DFT results

* Li₄WO₅ in No. 2, ion: O, by: vacancy, directions: 1: a learned potential (on structures that it relaxed and DFT didn't) migration barrier for O by vacancies along the easiest path, by a learned potential 2.42 eV
* Cr₄ZrN₅ in No. 12: DFT-r2SCAN energy of formation -1.03 eV per atom
* lead diiodide in No. 227, carriers: holes: HSE06 with spin-orbit coupling where it matters, averaged at 300 K, over all directions mean hole mass in HSE06 2.78 mₑ
* chalcopyrite lithium aluminum ditelluride, neutral Li vacancy, Li-rich: r²SCAN+rVV10 defect formation energy 2.95 eV